Calculated properties

DD-PBE0 on HSE06 geometries predicts that Ti on Hf's site in HfO2 (Pca21) (charge +2, spin 1, about C1 symmetry, nucleus: Hf with 7 O at 2.02 to 2.28 Å, 2.28 Å from the atom with the most spin) (remark: hardly checked against measurements for such a metal; a lower, rearranged state exists; the electron may be partly the host's own; the isotropic part lacks core polarization) has an isotropic ¹⁷⁷Hf hyperfine coupling a of -6.75 MHz and an axial ¹⁷⁷Hf hyperfine coupling b (A∥ = a + 2b) of -0.31 MHz. DD-PBE0 on HSE06 geometries predicts that a substitutional fluorine impurity at the oxygen site neighboring a substitutional carbon impurity at the oxygen site in ordered Hf0.5Zr0.5O2 (#7) (polar orthorhombic phase, Hf and Zr in alternate (001) planes, charge 0, spin 1/2, on the O site with 1 Hf and 2 Zr at a mean 2.11 Å and the O site with 2 Hf and 2 Zr at a mean 2.19 Å, about C1 symmetry, nucleus: Hf with 6 O at 2.07 to 2.31 Å and 1 C at 2.26 Å, 2.26 Å from the atom with the most spin) (remark: this charge is never the stable one; the isotropic part lacks core polarization) has an isotropic ¹⁷⁷Hf hyperfine coupling a of 79.6 MHz and an axial ¹⁷⁷Hf hyperfine coupling b (A∥ = a + 2b) of 12.8 MHz.